Simulation summary

Formula & Space group & System & Functional & Remark & Result \\
\hline
HfAg₅ & No. 123 & - & r2SCAN meta-GGA & doubtful: the k-mesh, or the interpolation on it, may be too coarse & length of lattice vector a 2.982 angstrom; lattice parameter c 12.13 angstrom \\
Ag₂InBSe₄ & No. 82 & - & DFT (PBEsol) & - & E_form -0.21 eV per atom \\
Ti₂PdB₂ & No. 65 & - & TM & - & density of states within about 0.2 eV of the Fermi energy 0.551 states/eV per atom \\
Y2AuAg & Fm-3m & - & WC & - & atomic volume 22.6 Å3/atom \\
SrNiRuGe₂ & No. 119 & - & DFT (PBEsol) & - & C33 100.4 GPa; C44 67.31 GPa; Poisson's ratio (Hill) 0.236; isotropic aggregate VP 4.787 km s⁻¹; transverse acoustic velocity vT in polycrystalline form 2.813 km s⁻¹; elastic Debye temperature θD 354.4 K \\
Ba₂Ag₂S₂Se & No. 12 & biaxially strained by -1.5% in the (001) plane & HSE06 hybrid DFT & without LO-TO splitting & maximum zone-center phonon frequency (no LO-TO splitting) 249 cm^-1 \\
Na3ZnF6 & R3 & on the lattice of Na3HgF6 & DFT-LDA & - & computed band gap 0.00 eV \\
HfPtS₂ & No. 166 & - & r2SCAN meta-GGA & - & density ρ 8.982 g/cm^3; average nearest-neighbor distance 2.323 angstrom; length of lattice vector a 3.526 angstrom; lattice parameter c 22.54 angstrom; avg. NN distance at the Pt site (2 neighbors) 2.253 angstrom \\